Calculations on the (100) surface of In4Se3 (Pnnm) (12.1 Å film) with PBE yield a CBM depth below vacuum of 4.01 eV.

Calculations on ordered Al0.5In0.5N (11-20) (R-3m) (6.1 Å thin film) with rVV10 (remark: doubtful: it includes the strain energy of another functional's geometry) yield a surface formation energy of 1.66 J/m2.

Calculations on NbVO5 (Pmn21) with PBE yield a hole effective mass (harmonic mean over directions) of 2.336 m_e.

With PBEsol, we obtain for SnIn (010) (C2/m) (11.8 Å thin film) a workfunction of 3.89 eV.